We ran ωB97M-V//ωB97X-D3(BJ) on the gas-phase dissociative electron attachment e⁻ + Rh(Me-amd)(C2H4)2 → Rh(Me-amd)(C2H4)⁻ + C2H4 (Me-amd: N,N'-dimethylacetamidinato) (remark: not checked against measurements) and found that its thermochemical threshold at 0 K is 0.71 eV.